formula, symmetry, method, DOS(EF) [per eV per atom]
Ba2MgGe2, P4/mbm, r2SCAN, 0.647
La8Ca3N9H2, #12, r2SCAN+rVV10, 0.176
Pd2BaSi, #59, r2SCAN, 0.366
Rh3Ru3Na2P5, #119, r2SCAN+rVV10, 0.288